We ran r2SCAN+SOC on Ag3 Cs2 Rb1 Sb2 in R-3m, No. 166 and found that its valence spin splitting is 0.00 meV, its valence spin splitting coefficient α is 0.00 eV Å, its conduction spin splitting is 0.00 meV and its conduction spin splitting coefficient α is 0.00 eV Å.
When Co5 Rh1 Sc6 in Cmmm, No. 65 is calculated with r²SCAN, the states at the Fermi level is 0.27 per eV per atom.
When Na2PbTeSe in Cmcm is calculated with r2SCAN+rVV10 shifted to the HSE06 gap, the refractive index at 589 nm (along a) is 4.12, the refractive index at 589 nm (along b) is 2.81 and the refractive index at 589 nm (along c) is 3.71.
We ran r²SCAN on Al1 Co1 La2 Mg1 in P4/mmm, No. 123 and found that its electrons per atom (filled shells, Al 3p) is 2.3 and its band centre from the Fermi level (filled shells, Al 3p) is -1.99 eV.
We ran HSE on Cl4 Fe1 K1 Li1 in P2$_{1}$, No. 4 and found that its sizes of the largest moments within atomic spheres (Fe) is 3.57 μB.
When Nb5 Ru4 V1 in C2/m, No. 12 is calculated with r²SCAN, the states at the Fermi level is 0.65 per eV per atom.
We ran r2SCAN+rVV10 on As1 B1 Ba1 S4 in Pnma, No. 62 and found that its mean electron mass is 0.88 m_e.
We ran r²SCAN on NiPd2Zn5 in I4/mmm and found that its permittivity at 633 nm (ε1) is -6.0 and its permittivity at 633 nm (ε2) is 11.
When F6 K3 Na2 in C2/m, No. 12 is calculated with r²SCAN, the theoretical band gap is 0.00 eV.
We ran r2SCAN+rVV10 shifted to the HSE06 gap on K2 Li2 Pa1 Te4 in C2/m, No. 12 and found that its refractive index at long wavelengths is 2.28, its electronic permittivity is 5.20, its refractive index at 589 nm is 2.43, its birefringence at long wavelengths is 0.084, its birefringence at 589 nm is 0.108 and its onset of direct absorption at 1 per μm is 2.97 eV.
When AgIn2SbTe2 in Cmc21 is calculated with HSE, the theoretical least direct gap is 0.56 eV, the theoretical band gap with spin-orbit coupling is 0.35 eV and the theoretical least direct gap with spin-orbit coupling is 0.38 eV.
We ran r²SCAN on Pt2Ag4Au5 in C2/m and found that its mean interband ε2 from 800 to 2500 nm is 34.
We ran r²SCAN on Ba4 O19 Sb6 in I23, No. 197 and found that its elastic constant (C11) is 205 GPa, its elastic constant (C12) is 51.4 GPa and its elastic constant (C44) is 48.3 GPa.
We ran r2SCAN shifted to the HSE06 gap on BaSO4-type NaBH$_{4}$ and found that its onset of direct absorption at 1 per μm is 8.16 eV, its theoretical onset above band gap is 0.31 eV, its onset of direct absorption at 10 per μm is 8.40 eV, its direct absorption at 589 nm is 0.00 per μm and its efficiency of an ideal solar cell 0.5 μm thick by direct absorption is 0.0 %.
We ran r²SCAN on Y3RhO in Cmcm and found that its mean Bader charge (Y) is 1.44 e, its mean Bader charge (Rh) is -2.67 e and its mean Bader charge (O) is -1.56 e.
When Cu1 S3 Sr1 Zr1 in Cmcm, No. 63 is calculated with r²SCAN, the electrons per atom (filled shells, Cu 3d) is 9.7, the band centre from the Fermi level (filled shells, Cu 3d) is -4.03 eV, the electrons per atom (filled shells, Zr 4d) is 2.9, the electrons per atom (filled shells, S 3p) is 5.0 and the band centre from the Fermi level (filled shells, S 3p) is -5.04 eV.